{"formula": "Mg2ZnTeO6", "sg": "R3", "case": "CB electrons", "xc": "HSE06 + SOC", "maximum PF/τ at 300 K [×10¹⁰ W/(m K² s)]": 2.5, "maximum PF/τ at 600 K [×10¹⁰ W/(m K² s)]": 6.9, "maximum PF/τ at 900 K [×10¹⁰ W/(m K² s)]": 12}
{"formula": "GeAs2Se4", "sg": "R-3m", "case": "CB electrons", "xc": "HSE06 + SOC", "maximum power factor per unit relaxation time (PF/τ) for Seebeck magnitudes ≥ 100 μV/K at 300 K [×10¹⁰ W/(m K² s)]": 8.0}
{"formula": "IrBr3 (iridium(III) bromide)", "sg": "C2/m", "case": "CB electrons", "xc": "HSE06 + SOC", "maximum PF/τ at 300 K [×10¹⁰ W/(m K² s)]": 22, "maximum PF/τ at 600 K [×10¹⁰ W/(m K² s)]": 38, "maximum PF/τ at 900 K [×10¹⁰ W/(m K² s)]": 42}
{"formula": "ZnCrO4", "sg": "Cmcm", "case": "electrons", "xc": "HSE06 + SOC", "maximum power factor per unit relaxation time (PF/τ) for Seebeck magnitudes ≥ 100 μV/K at 300 K [×10¹⁰ W/(m K² s)]": 11}
{"formula": "fersmite (calcium metaniobate)", "case": "holes", "xc": "r2SCAN + SOC", "maximum PF/τ at 300 K [×10¹⁰ W/(m K² s)]": 12, "maximum PF/τ at 600 K [×10¹⁰ W/(m K² s)]": 21, "maximum PF/τ at 900 K [×10¹⁰ W/(m K² s)]": 23}
{"formula": "C10H12O14Y2", "sg": "P-1", "case": "CB electrons", "xc": "HSE06 + SOC", "remark": "The electrons are so heavy that they may hop rather than move in bands, which the calculation assumes", "maximum PF/τ at 300 K [×10¹⁰ W/(m K² s)]": 0.48, "maximum PF/τ at 600 K [×10¹⁰ W/(m K² s)]": 0.25, "maximum PF/τ at 900 K [×10¹⁰ W/(m K² s)]": 0.17}
{"formula": "NaBaBi", "sg": "P-62m", "case": "holes", "xc": "r2SCAN + SOC", "remark": "The undoped crystal's own electrons and holes change the coefficient by 10 μV/K or more up to 10¹⁸ per cm³ at 600 K and up to 10¹⁹ at 900 K, and the second set's often at heavier doping and lower temperature too. Those values, of which some even have their sign reversed, hang on the gap, and on giving electrons and holes the same relaxation time. r2SCAN usually makes a gap too narrow. HSE06 gives these bands a gap of 0.47 eV", "maximum PF/τ at 300 K [×10¹⁰ W/(m K² s)]": 4.9, "maximum PF/τ at 600 K [×10¹⁰ W/(m K² s)]": 11, "maximum PF/τ at 900 K [×10¹⁰ W/(m K² s)]": 17}
{"formula": "TeSe2", "sg": "C2", "case": "CB electrons", "xc": "HSE06 + SOC", "maximum PF/τ at 300 K [×10¹⁰ W/(m K² s)]": 16, "maximum PF/τ at 600 K [×10¹⁰ W/(m K² s)]": 49, "maximum PF/τ at 900 K [×10¹⁰ W/(m K² s)]": 85}
{"formula": "Ba2LaAg5Se6", "sg": "C2/m", "case": "holes", "xc": "HSE06 + SOC", "maximum PF/τ at 300 K [×10¹⁰ W/(m K² s)]": 3.5, "maximum PF/τ at 600 K [×10¹⁰ W/(m K² s)]": 8.4, "maximum PF/τ at 900 K [×10¹⁰ W/(m K² s)]": 16}
{"formula": "Cu3AuS2", "sg": "P1", "case": "CB electrons", "xc": "HSE06 + SOC", "maximum PF/τ at 300 K [×10¹⁰ W/(m K² s)]": 6.8, "maximum PF/τ at 600 K [×10¹⁰ W/(m K² s)]": 20, "maximum PF/τ at 900 K [×10¹⁰ W/(m K² s)]": 36}
{"formula": "CuBSeS", "sg": "Cc", "case": "holes", "xc": "r2SCAN + SOC", "maximum PF/τ at 300 K [×10¹⁰ W/(m K² s)]": 7.7, "maximum PF/τ at 600 K [×10¹⁰ W/(m K² s)]": 27, "maximum PF/τ at 900 K [×10¹⁰ W/(m K² s)]": 44}
{"formula": "NaSmTe2", "sg": "R-3m", "case": "CB electrons", "xc": "DFT-HSE06", "maximum PF/τ at 300 K [×10¹⁰ W/(m K² s)]": 12, "maximum PF/τ at 600 K [×10¹⁰ W/(m K² s)]": 32, "maximum PF/τ at 900 K [×10¹⁰ W/(m K² s)]": 57}
{"formula": "Zn3BeS4", "sg": "R3m", "case": "holes", "xc": "HSE06 + SOC", "maximum power factor per unit relaxation time (PF/τ) for Seebeck magnitudes ≥ 100 μV/K at 600 K [×10¹⁰ W/(m K² s)]": 22}
{"formula": "BeCdSi2As4", "sg": "I-4", "case": "holes", "xc": "HSE06 + SOC", "maximum PF/τ at 300 K [×10¹⁰ W/(m K² s)]": 11, "maximum PF/τ at 600 K [×10¹⁰ W/(m K² s)]": 40, "maximum PF/τ at 900 K [×10¹⁰ W/(m K² s)]": 73}
{"formula": "SnB2O3F2", "sg": "P31m", "case": "holes", "xc": "r2SCAN + SOC", "maximum power factor per unit relaxation time (PF/τ) for Seebeck magnitudes ≥ 100 μV/K at 300 K [×10¹⁰ W/(m K² s)]": 13}
{"formula": "Cs2PtCl4", "sg": "P4/mmm", "case": "holes", "xc": "HSE06 + SOC", "remark": "The holes are so heavy that they may hop rather than move in bands, which the calculation assumes", "maximum PF/τ at 300 K [×10¹⁰ W/(m K² s)]": 3.6, "maximum PF/τ at 600 K [×10¹⁰ W/(m K² s)]": 4.6, "maximum PF/τ at 900 K [×10¹⁰ W/(m K² s)]": 4.6}